Calculated properties

Calculations on the etch step SF6(g) → F (on 1 Si) + SF5 (near the surface, with no covalent bond to it), with the surface's N-Si and N-Si parted (SF6 breaking its S-F bond) on bare β-Si3N4(10-10) (1.32 nm² cell) with r²SCAN+rVV10 (remark: charges from the smooth valence density) yield a total Bader charge of the gas-derived atoms in the adsorbed product state of -0.88 e.